Simulation summary

r²SCAN+rVV10 gives the etch step (*O)2TiF2 + HCl(g) → (*O)TiClF2 + *OH (HCl breaking the Ti-O back bond; once the site has reacted with 1 HF; Ti in place of the reacting Si atom; the site also has a dative bond to *OH) on hydroxylated α-cristobalite SiO₂(101) (4.9 OH/nm², single silanols) (cell area 1.63 nm²) (remark: this method missed its lab check on barriers) an Ea (from the adsorbed state) of 0.47 eV, a barrier height relative to the separated reactants of 0.14 eV and a reverse activation barrier measured from an intermediate state of 0.30 eV. r²SCAN+rVV10 gives the reaction SiH2(g) + Cl* → SiH2Cl* (insertion in a surface bond) at a surface Si atom on Cl-covered Si(111) (1.15 nm² cell) (remark: not checked against measurements; other bonds change too; the saddle covers only part of the step; the saddle may be that of another motion) an activation energy referenced to an intermediate of 2.28 eV.